Computed values

ZnO (space group P63mc) doped with 1.2×10²¹ cm⁻³ Be (2.78% of the Zn sublattice), periodic dopants in the neutral charge state, lattice vectors of the r2SCAN-relaxed undoped host, spin-orbit effects omitted by LAK on r²SCAN geometries (remark: not checked against measurements) -> shift of the valence band maximum on doping, referenced to the host atomic cores -0.039 eV, spectral weight PKm(k) of the valence band edge state 93 %, Be contribution to the valence band maximum 0.0 %, doping-induced conduction band edge shift (aligned at the host cores) 0.013 eV, CBM spectral weight 100 %, percentage contribution of beryllium to the conduction band minimum (CBM) 0.8 %
heavily N-doped 4H-SiC (P6_3mc) with 2.08% substitution on the Si sublattice (1.0×10²¹ cm⁻³), charge-neutral periodic doping, hexagonal site bonded to 4 carbon atoms, cell fixed to the undoped r2SCAN lattice, dopant site symmetry 3m, no spin-orbit interaction by HSE06 on r²SCAN geometries (remark: not checked against measurements; another form is close in energy, and other methods may prefer it) -> shift of the valence band maximum on doping, referenced to the host atomic cores -0.015 eV, spectral weight PKm(k) of the valence band edge state 97 %, N contribution to the valence band maximum 0.3 %, VBM exchange splitting ΔEex (minority − majority) 0.013 eV, doping-induced conduction band edge shift (aligned at the host cores) 0.060 eV, CBM spectral weight 96 %